Q: What does MACE-MPA-0 (machine-learned potential) give for In2TaTi3 (space group P-3m1)?
A: The lowest zone-center optical phonon frequency (negative if imaginary) is 74.96 cm⁻¹.

Task: estimate the HISS result for Al4CuGdGe2 (space group C2/m).
Answer: DOS near EF (about ±0.4 eV) 0.135 states/eV per atom, DOS spin polarization near EF 11.62 % and maximum site-projected spin moment 7.100 μ_B

Task: estimate the r2SCAN result for neutral interstitial As (As(i)) in ZrFeAs2 (space group P4/nmm) (calculated in a cell of 32 atoms).
Answer: DOS near EF (about ±0.4 eV) 0.498 states/eV per atom

Task: estimate the PBEsol result for a (110)-oriented ZnCu2Au surface (space group Pmm2) (4.3 Å thick film) (remark: doubtful).
Answer: WF 4.8 eV

Task: estimate the r2SCAN-L result for the (100) surface of VO (space group P4/nmm) (9.8 Å film) (remark: doubtful: it includes the strain energy of another functional's geometry).
Answer: specific surface energy 0.7 J m⁻²

Q: What does r2SCAN+SOC give for Cd substituting for Ir in IrSn (space group P-3m1) (1 in 18)?
A: The DOS near EF (about ±0.4 eV) is 0.410 states/eV per atom.

Task: estimate the r2SCAN result for Ta6W5Ru (space group Immm).
Answer: cell parameter a 4.549 Å, unit-cell parameter b 6.429 Å and lattice parameter c 13.62 Å

Q: What does PBEsol give for a (010)-oriented Sn5Se4 surface (space group P2_1/c) (5.7 Å thick film)?
A: The average distance from each atom to its closest neighbor is 2.671 Å, the slab thickness d between the centres of the outermost atoms is 4.549 Å and the shortest interatomic distance is 2.607 Å.